DFT results

Q: What does r2SCAN meta-GGA give for an intact N2 molecule in the interstitial space of amorphous In–Ga–Zn oxide (In/Ga/Zn = 10/1/1) (charge 0, as an N2 molecule, with N bonded to In at 2.64 Å, and N bonded to In at 2.47 Å) (remark: a learned potential made the glass)?
A: The d_N–N is 1.096 Å, the largest harmonic vibrational wavenumber with only the defect atoms free to move is 2359 cm^-1 and the mean q_Bader of that N is -0.06 e.

Task: estimate the r2SCAN meta-GGA result for an interstitial N2 molecule in amorphous In-Ga-Zn oxide (In:Ga:Zn = 4:1:1) (charge 0, as an N2 molecule, with N bonded to no metal, and N bonded to no metal) (remark: a learned potential made the glass).
Answer: d_N–N 1.096 Å, largest harmonic vibrational wavenumber with only the defect atoms free to move 2360 cm^-1 and mean q_Bader of that N -0.05 e